{"compound": "alpha-Al2O3", "space_group": "R-3c", "system": "Hg on Al's site, net spin 0 μB at charge -1 and 1 μB at charge -2", "method": "r²SCAN", "remark": "from an extrapolated curve; such values missed their lab check", "structural relaxation energy of the q = -2 state from the atomic positions of the q = -1 state [eV]": 1.22, "Huang–Rhys factor in charge state -2, starting from the geometry of charge state -1": 24}
{"compound": "wurtzite AlN", "space_group": "P63mc", "system": "C on N's site next to Ca on Al's site, charge +1, spin 1/2, about Cs symmetry, nucleus: C with 3 Al at 1.97 to 1.98 Å and 1 Ca at 2.31 Å, part of the defect, 3.75 Å from the atom with the most spin", "method": "PBEsol on HSE06 geometries", "remark": "this charge is never the stable one", "isotropic ¹³C hyperfine coupling constant [MHz]": -1.79, "¹³C anisotropic hyperfine parameter b (A∥ = a + 2b) [MHz]": -5.26, "N↑ − N↓ in the atom's Voronoi cell [electrons]": -0.001}
{"compound": "sphalerite ZnSe", "system": "C replacing Se (C_Se), charge -2", "method": "r²SCAN", "interatomic separation r(C-Zn) for the 4 Zn atoms closest to C [Å]": 1.95, "C–Zn stretching force constant for the 4 nearest Zn neighbors [eV/Å²]": 10.2}
{"compound": "amorphous InGaZnO4 with 6.9 OH per nm²", "system": "reaction O-H* + InCp → O-In* + CpH (first ligand exchange), 1.16 nm² cell", "method": "r²SCAN+rVV10", "remark": "this method missed its lab check on barriers; a higher saddle may lie on the way; one patch of a glass that a learned potential made", "Ea (from the adsorbed state) [eV]": 0.80, "transition state energy ETS referenced to the non-interacting reactants [eV]": -0.26, "E(TS) − E(adsorbed products) [eV]": 0.54, "overall energy barrier including desorption (largest rise from any state to a subsequent one) [eV]": 0.83}
{"compound": "amorphous In-Ga oxide (In:Ga = 1:2)", "system": "O atom (bonded to 2 Ga; to 1 In and 2 Ga without the defect; 3.68 Å from the defect) at an O vacancy holding two H (charge +2; as one H on metal and a hydroxyl; the missing O was bonded to 2 In and 1 Ga; nearest metals Ga at 1.9 Å, In at 2.7 Å, Ga at 3.0 Å, Ga at 3.2 Å and In at 3.4 Å)", "method": "HSE06 on r²SCAN geometries", "remark": "such values missed their lab check; a learned potential made the glass", "¹⁷O quadrupole coupling constant (C_Q) [MHz]": 4.06}
{"compound": "Si2H6* → 2 SiH3* at the Si-terminated NbSi2(10-12) surface covered beforehand by 7.8 CH3O per square nanometre", "system": "1.53 nm² cell", "method": "optB88-vdW//rev-vdW-DF2", "remark": "the same calculation in rev-vdW-DF2 missed its lab check on clean surfaces' barriers; the surface itself rearranges; an adsorbed state may be short-lived; it may split as it lands; the barrier may be too low, as DFT didn't follow the whole path", "reaction barrier measured from the adsorbed reactant [eV]": 2.88}
{"compound": "bare monoclinic HfO2(001)", "system": "P atom (bonded to 3 H, and to Hf of the surface) of intact adsorbed PH3, coverage 0.95 per nm²", "method": "PBEsol ΔSCF on r²SCAN+rVV10 geometries", "remark": "not checked against measurements; the surface is metastable, as it has a lower form", "ΔBE(P 2p3/2) vs. gas-phase PH3 (reference P bonded to 3 H) [eV]": -0.12}
{"compound": "amorphous oxide with a metal composition of In:Ga:Zn = 3:2:1", "system": "In atom (bonded to 5 O; to 6 O without the defect; 2.43 Å from the defect) at an O vacancy (charge 0; the missing O was bonded to 2 In, 1 Ga and 1 Zn; nearest metals In at 1.7 Å, Ga at 1.8 Å, Zn at 2.2 Å, In at 2.4 Å and In at 3.4 Å)", "method": "r²SCAN", "remark": "not checked against measurements; a learned potential made the glass; with the core hole its sign may differ", "ΔEB(In 1s, initial state) with respect to the pristine-film In average [eV]": -0.05, "In 1s BE shift (initial state only, same atom, defective minus pristine) [eV]": 0.34}